First-principles data

According to r2SCAN+rVV10, the etch step (*Ge)(*Si)GeCl2 + HCl(g) → (*Ge)GeCl3 + *SiH (HCl breaking the Ge-Si back bond; once the site has reacted with 1 Cl2) on Si0.5Ge0.5(100)-(2×1), with one Cl on each dimer atom (at the Ge that starts bonded to Cl at 2.18, Cl at 2.27, Si at 2.44 and Ge at 2.52 Å, whose 2.44 Å bond breaks, 1.22 nm² cell) (remark: includes the strain of a crowded layer; its k-points omit Γ, so the gap may be too wide; one random arrangement of the alloy) has a calculated gap of the thin slab with its surface states (before the step) of 1.43 eV and a calculated gap of the thin slab with its surface states (after the step, with any gaseous product gone) of 1.44 eV. At the HSE06-D3(BJ)//r2SCAN+rVV10 level, the reaction Sn-O-H* + ZrCl4 → Sn-O-ZrCl3* + HCl (next cycle's ligand exchange; following O-H* + SnCl4 → O-SnCl3* + HCl and then O-SnCl3* + H2O → O-SnCl2(OH)* + HCl and then O-SnCl2(OH)* + H2O → O-SnCl(OH)2* + HCl and then O-SnCl(OH)2* + H2O → O-Sn(OH)3* + HCl; the grafted Sn is bonded to one O and one OH of the surface) on α-cristobalite SiO₂(101) with a single-silanol density of 4.9 nm⁻² (1.63 nm² cell) (remark: the starting surface has a lower form) shows a calculated gap of the thin slab with its surface states (before the step) of 6.18 eV, a highest occupied level of the slab (before the step, relative to vacuum) of -8.82 eV, a lowest unoccupied level of the slab (before the step, relative to vacuum) of -2.64 eV, a calculated gap of the thin slab with its surface states (at the transition state) of 5.32 eV, a calculated gap of the thin slab with its surface states (after the step, with any gaseous product gone) of 5.39 eV and a highest occupied level of the slab (after the step, with any gaseous product gone, relative to vacuum) of -8.78 eV. At the r2SCAN+rVV10 level, the etch step (*Ge)GeH3 + H2O(g) → *GeH + GeH3(OH)(g) (H2O breaking the last Ge-Ge back bond) on Ge(111), with one H on each top Ge atom (1.25 nm² cell) (remark: its k-points omit Γ, so the gap may be too wide) shows a calculated gap of the thin slab with its surface states (before the step) of 1.49 eV, a calculated gap of the thin slab with its surface states (at the transition state) of 1.43 eV and a calculated gap of the thin slab with its surface states (after the step, with any gaseous product gone) of 1.49 eV. According to HSE06-D3(BJ)//r2SCAN+rVV10, the reaction O-H* + (O)2SiCl2* → (O)3SiCl* + HCl (later ligand exchange; following O-H* + SiCl4 → O-SiCl3* + HCl and then O-H* + O-SiCl3* → (O)2SiCl2* + HCl; the grafted Si is bonded to two O of the surface) on hydroxylated α-Al₂O₃(0001) (15.3 bridging OH nm⁻²) (1.37 nm² cell) has a calculated gap of the thin slab with its surface states (before the step) of 6.18 eV, a highest occupied level of the slab (before the step, relative to vacuum) of -7.33 eV, a lowest unoccupied level of the slab (before the step, relative to vacuum) of -1.15 eV, a calculated gap of the thin slab with its surface states (after the step, with any gaseous product gone) of 6.12 eV, a highest occupied level of the slab (after the step, with any gaseous product gone, relative to vacuum) of -7.00 eV and a lowest unoccupied level of the slab (after the step, with any gaseous product gone, relative to vacuum) of -0.88 eV. According to HSE06-D3(BJ)//r2SCAN+rVV10, the reaction MeOH → OMe* + H* (dissociative adsorption) on bare monoclinic HfO2(-111) (1.31 nm² cell) has a calculated gap of the thin slab with its surface states (before the step) of 5.62 eV, a highest occupied level of the slab (before the step, relative to vacuum) of -7.55 eV, a lowest unoccupied level of the slab (before the step, relative to vacuum) of -1.94 eV, a calculated gap of the thin slab with its surface states (at the transition state) of 5.62 eV and a calculated gap of the thin slab with its surface states (with the products adsorbed) of 5.44 eV. At the HSE06-D3(BJ)//r2SCAN+rVV10 level, the reaction ZrCl4 → ZrCl3* + Cl* (dissociative adsorption) on bare β-Si3N4(0001) (1.50 nm² cell) (remark: other bonds change too) shows a calculated gap of the thin slab with its surface states (at the transition state) of 2.51 eV. According to HSE06-D3(BJ)//r2SCAN+rVV10, the etch step (*Si)2(*SiCl)SiCl + FNO(g) → (*Si)(*SiCl)SiClF + *Si(NO) (FNO breaking the Si-Si back bond) on Si(100)-(2×1), with one Cl on each dimer atom (1.18 nm² cell) (remark: its k-points omit Γ, so the gap may be too wide) has a calculated gap of the thin slab with its surface states (before the step) of 1.95 eV, a highest occupied level of the slab (before the step, relative to vacuum) of -6.55 eV and a lowest unoccupied level of the slab (before the step, relative to vacuum) of -4.60 eV. According to HSE06-D3(BJ)//r2SCAN+rVV10, the etch step *NH + HF(g) → F (held as an anion, near the surface but with no covalent bond to it) + *NH-H (HF splitting its H-F bond) on GaN(101̄0) facet whose top Ga atoms each carry one NH₂ and whose top N atoms each carry one H (0.99 nm² cell) has a calculated gap of the thin slab with its surface states (before the step) of 3.57 eV, a highest occupied level of the slab (before the step, relative to vacuum) of -5.74 eV and a lowest unoccupied level of the slab (before the step, relative to vacuum) of -2.17 eV. At the HSE06-D3(BJ)//r2SCAN+rVV10 level, the reaction GeH4(g) → GeH3* + H* (dissociative adsorption; GeH3 goes to the Al atom and H to the As atom) at two bonded surface atoms (bare Al and bare As) on adsorbate-free AlAs(110) (1.36 nm² cell) (remark: its k-points omit Γ, so the gap may be too wide) shows a calculated gap of the thin slab with its surface states (before the step) of 2.20 eV, a highest occupied level of the slab (before the step, relative to vacuum) of -6.00 eV, a lowest unoccupied level of the slab (before the step, relative to vacuum) of -3.80 eV, a calculated gap of the thin slab with its surface states (at the transition state) of 2.24 eV and a calculated gap of the thin slab with its surface states (with the products adsorbed) of 2.29 eV. At the HSE06-D3(BJ)//r2SCAN+rVV10 level, a neutral Zn atom on Al's site in clean AlN(11-20) (1.07 nm² cell) (remark: its k-points omit Γ, so the gap may be too wide) shows a calculated gap of the thin slab with its surface states (with Zn in the top atomic layer) of 1.41 eV, a highest occupied level of the slab (with Zn in the top atomic layer, relative to vacuum) of -6.18 eV, a lowest unoccupied level of the slab (with Zn in the top atomic layer, relative to vacuum) of -4.77 eV, a calculated gap of the thin slab with its surface states (with Zn in the second atomic layer) of 1.29 eV, a highest occupied level of the slab (with Zn in the second atomic layer, relative to vacuum) of -6.26 eV and a lowest unoccupied level of the slab (with Zn in the second atomic layer, relative to vacuum) of -4.97 eV. At the HSE06-D3(BJ)//r2SCAN+rVV10 level, the reaction N2H4 → NHNH2* + H* (dissociative adsorption) on bare amorphous InGaZnO4 (1.16 nm² cell) (remark: one patch of a glass that a learned potential made) shows a calculated gap of the thin slab with its surface states (before the step) of 2.99 eV, a highest occupied level of the slab (before the step, relative to vacuum) of -8.03 eV, a lowest unoccupied level of the slab (before the step, relative to vacuum) of -5.04 eV, a calculated gap of the thin slab with its surface states (at the transition state) of 3.13 eV and a calculated gap of the thin slab with its surface states (with the products adsorbed) of 2.93 eV. According to r2SCAN+rVV10, the etch step (*N)(*O)2SiF + HF(g) + H2O(g) → (*O)2SiF2 + *NH + H2O(g) (HF breaking the Si-N back bond, with H2O as the proton's relay) on amorphous Si₂N₂O with 1.7 × 10¹⁴ NH₂/cm², 3.4 × 10¹⁴ OH/cm² and 3.4 × 10¹⁴ NH/cm² (at the Si that starts bonded to F at 1.59, O at 1.62, O at 1.62 and N at 1.70 Å, whose 1.70 Å bond breaks, 1.18 nm² cell) (remark: one patch of a glass that a learned potential made; one site of one small amorphous model; the surface is metastable, as it has a lower form) has a calculated gap of the thin slab with its surface states (before the step) of 4.48 eV. At the HSE06-D3(BJ)//r2SCAN+rVV10 level, the etch step (*C)SiH3 + *Si-H → *C-*Si + SiH4(g), where the two that stay were already bonded before the step (SiH4 leaving, with a neighbour's H; once the site has reacted with 2 H2) on 4H-SiC(0001), with one H on each top Si atom (0.98 nm² cell) (remark: on the hexagonally stacked one of this polytype's two terraces) shows a calculated gap of the thin slab with its surface states (before the step) of 3.41 eV, a highest occupied level of the slab (before the step, relative to vacuum) of -6.41 eV, a lowest unoccupied level of the slab (before the step, relative to vacuum) of -2.99 eV and a calculated gap of the thin slab with its surface states (at the transition state) of 2.82 eV. According to r2SCAN+rVV10, the etch step *ZrBr + HBr(g) → *ZrBr-Br + H (on 1 O), where Br is shared with Zr (HBr splitting its H-Br bond; once the site has reacted with 1 HBr) on bare monoclinic ZrO2(001) (1.07 nm² cell) (remark: the surface is metastable, as it has a lower form) has a calculated gap of the thin slab with its surface states (before the step) of 3.92 eV and a calculated gap of the thin slab with its surface states (with the products adsorbed) of 3.21 eV. At the HSE06-D3(BJ)//r2SCAN+rVV10 level, the etch step (*As)2(*AsF)GaF → the surface without it + GaF(g) (GaF leaving; once the site has reacted with 1 F2) on unpassivated GaAs(110) surface (1.35 nm² cell) (remark: a structure isn't fully relaxed; it's only for a move to another site; its electronic state is in doubt; its k-points omit Γ, so the gap may be too wide; the saddle may be that of another motion) shows a calculated gap of the thin slab with its surface states (at the transition state) of 0.39 eV. According to HSE06-D3(BJ)//r2SCAN+rVV10, the etch step *In + *PH2 + HF(g) → *In-F + PH3(g) (HF turning PH2 into PH3; once the site has reacted with 2 HF) on unpassivated InP(110) surface (1.47 nm² cell) (remark: its k-points omit Γ, so the gap may be too wide) has a calculated gap of the thin slab with its surface states (before the step) of 2.32 eV, a highest occupied level of the slab (before the step, relative to vacuum) of -5.91 eV, a lowest unoccupied level of the slab (before the step, relative to vacuum) of -3.59 eV, a calculated gap of the thin slab with its surface states (after the step, with any gaseous product gone) of 2.30 eV, a highest occupied level of the slab (after the step, with any gaseous product gone, relative to vacuum) of -6.27 eV and a lowest unoccupied level of the slab (after the step, with any gaseous product gone, relative to vacuum) of -3.96 eV. According to HSE06-D3(BJ)//r2SCAN+rVV10, a neutral Sb atom on N's site in H-covered AlN(0001)-2×2 with N adatoms (1.00 nm² cell) (remark: includes a rearrangement of the surface; its k-points omit Γ, so the gap may be too wide) has a calculated gap of the thin slab with its surface states (with Sb in an adatom's place) of 3.70 eV, a highest occupied level of the slab (with Sb in an adatom's place, relative to vacuum) of -5.80 eV, a lowest unoccupied level of the slab (with Sb in an adatom's place, relative to vacuum) of -2.10 eV, a calculated gap of the thin slab with its surface states (with Sb in the second atomic layer) of 2.98 eV, a highest occupied level of the slab (with Sb in the second atomic layer, relative to vacuum) of -5.80 eV and a lowest unoccupied level of the slab (with Sb in the second atomic layer, relative to vacuum) of -2.82 eV.